First-principles data

Q: What does PBEsol give for magnesium zinc oxide (MgZnO₂) (R-3m, rhombohedral) (+2% uniaxial strain along [1-100], other dimensions held)?
A: The lowest optical phonon at the zone centre (negative if imaginary) is 149.3 cm⁻¹.

Q: What does PBEsol give for Nb₆AlSiC₄ (P-6m2, hexagonal)?
A: The lowest optical phonon at the zone centre (negative if imaginary) is 68.72 cm⁻¹.

Q: What does PBEsol give for RbKAu₂ intermetallic (Fm-3m, cubic)?
A: The lowest optical phonon at the zone centre (negative if imaginary) is 31.22 cm⁻¹.

Q: What does PBEsol give for zirconium titanium sulfide (ZrTiS₄) (P2/c, monoclinic)?
A: The lowest optical phonon at the zone centre (negative if imaginary) is -69.82 cm⁻¹.

Q: What does PET-OMat-S (machine-learned potential) give for a sheet of WMoS₂Se₂ (+1.5% biaxial strain in its plane)?
A: The lowest optical phonon at the zone centre (negative if imaginary) is 110.0 cm⁻¹.

Task: estimate the PBE+D3(BJ) result for 3R-WS₂ (R3m, rhombohedral) (-1% biaxial strain in the (10-10) plane).
Answer: lowest optical phonon at the zone centre (negative if imaginary) 297.0 cm⁻¹

Q: What does PBE give for Na2TaNbO6 (R3) (+1.5% biaxial strain in the (0001) plane, other dimensions held)?
A: The lowest optical phonon at the zone centre (negative if imaginary) is 133.2 cm⁻¹.

Task: estimate the PET-OMAD-S (machine-learned potential) result for GeSSe (C2).
Answer: lowest optical phonon at the zone centre (negative if imaginary) 76.09 cm⁻¹

Q: What does MACE-MPA-0 (machine-learned potential) give for TiNbN2 (C2/m)?
A: The lowest optical phonon at the zone centre (negative if imaginary) is 88.44 cm⁻¹.

Q: What does PBE give for hcp Cu (P6₃/mmc, hexagonal) (+3% uniaxial strain along [11-20])?
A: The lowest optical phonon at the zone centre (negative if imaginary) is 98.41 cm⁻¹.

Q: What does PET-MAD-S 1.6 (machine-learned potential) give for GeSi5 (P3m1) (at 2 GPa)?
A: The lowest optical phonon at the zone centre (negative if imaginary) is 57.76 cm⁻¹.

Q: What does MACE-MPA-0 (machine-learned potential) give for Au2SrSnO4 (P-3m1)?
A: The lowest optical phonon at the zone centre (negative if imaginary) is 33.74 cm⁻¹.

Task: estimate the SevenNet-0 (machine-learned potential) result for Fe₂Pt₃CoNi₂ intermetallic (Pmm2, orthorhombic).
Answer: lowest optical phonon at the zone centre (negative if imaginary) 61.46 cm⁻¹

Task: estimate the PET-MAD-S 1.6+D3(BJ) (machine-learned potential) result for scandium aluminum nitride (Sc₄AlN₅) (I4/mmm, tetragonal).
Answer: lowest optical phonon at the zone centre (negative if imaginary) -67.18 cm⁻¹

Task: estimate the LDA result for Zn₂SSe (R-3m, rhombohedral).
Answer: lowest optical phonon at the zone centre (negative if imaginary) -48.71 cm⁻¹

Q: What does PET-MAD-S 1.6 (machine-learned potential) give for rock-salt SnP (Fm-3m) (+4.5% uniaxial strain along [001], other dimensions held)?
A: The lowest optical phonon at the zone centre (negative if imaginary) is -155.4 cm⁻¹.

Q: What does PET-OMat-S (machine-learned potential) give for manganese zinc fluoride (MnZnF₄) (I4₁/a, tetragonal) (remark: not the ground state)?
A: The lowest optical phonon at the zone centre (negative if imaginary) is 28.40 cm⁻¹.

Q: What does PBE give for calcium magnesium sulfide (CaMgS₂) (R-3m, rhombohedral)?
A: The lowest optical phonon at the zone centre (negative if imaginary) is 164.3 cm⁻¹, the mean electronic relative permittivity is 5.247, the long-wavelength refractive index (mean over directions) is 2.291 and the birefringence (extraordinary less ordinary index) is 0.011.

Q: What does PET-OMAD-S (machine-learned potential) give for InBAs₂ (P-4m2, tetragonal) (+4.5% biaxial strain in the (001) plane)?
A: The lowest optical phonon at the zone centre (negative if imaginary) is 84.88 cm⁻¹.

Q: What does PBEsol give for indium scandium aluminum nitride (InSc₂AlN₄) (P-4m2, tetragonal) (+1.5% biaxial strain in the (001) plane, other dimensions held)?
A: The lowest optical phonon at the zone centre (negative if imaginary) is 107.2 cm⁻¹, the mean electronic relative permittivity is 6.568 and the long-wavelength refractive index (mean over directions) is 2.563.

Task: estimate the PET-MAD-S 1.6 (machine-learned potential) result for Ti₄CN₃ (Pm-3m, cubic) (at 7.5 GPa).
Answer: lowest optical phonon at the zone centre (negative if imaginary) 221.2 cm⁻¹

Q: What does PET-OMAD-S+D3(BJ) (machine-learned potential) give for BaCdF₂Cl₂ (R-3m, rhombohedral)?
A: The lowest optical phonon at the zone centre (negative if imaginary) is -138.8 cm⁻¹.

Task: estimate the PBEsol result for iridium silicide (IrSi₂) (Fm-3m, cubic) (+2.4% uniaxial strain along [001]).
Answer: lowest optical phonon at the zone centre (negative if imaginary) 266.7 cm⁻¹

Q: What does PBEsol give for Al3PAs2 (Imm2)?
A: The lowest optical phonon at the zone centre (negative if imaginary) is 92.02 cm⁻¹, the mean electronic relative permittivity is 9.125 and the long-wavelength refractive index (mean over directions) is 3.021.

Task: estimate the LDA result for platinum sulfide (PtS₂) (P-3m1, trigonal).
Answer: lowest optical phonon at the zone centre (negative if imaginary) 298.7 cm⁻¹

Q: What does PBEsol give for scandium tantalum oxide (ScTaO₄) (P-1, triclinic) (+1% uniaxial strain along [100])?
A: The lowest optical phonon at the zone centre (negative if imaginary) is 122.7 cm⁻¹, the mean electronic relative permittivity is 5.462 and the long-wavelength refractive index (mean over directions) is 2.337.

Q: What does SevenNet-0 (machine-learned potential) give for Sr2ZrRuO6 (P4/mmm)?
A: The lowest optical phonon at the zone centre (negative if imaginary) is -78.94 cm⁻¹.

Task: estimate the MACE-MPA-0 (machine-learned potential) result for gallium arsenide (GaAs) (-1.5% biaxial strain in the (110) plane).
Answer: lowest optical phonon at the zone centre (negative if imaginary) 252.5 cm⁻¹

Task: estimate the PBEsol result for InGaN2 (P-4m2) (+5.4% shear strain between [110] and [001]).
Answer: lowest optical phonon at the zone centre (negative if imaginary) 145.6 cm⁻¹

Q: What does PET-MAD-S 1.6 (machine-learned potential) give for a sheet of indium selenide (InSe) (+3% biaxial strain in its plane)?
A: The lowest optical phonon at the zone centre (negative if imaginary) is 33.00 cm⁻¹.

Q: What does PBEsol give for hexagonal Na3Sb (P63/mmc)?
A: The lowest optical phonon at the zone centre (negative if imaginary) is 44.90 cm⁻¹.

Q: What does PBE give for barium silver zirconium telluride (BaAg₂ZrTe₄) (Cmm2, orthorhombic) (at 4 GPa)?
A: The lowest optical phonon at the zone centre (negative if imaginary) is 34.65 cm⁻¹.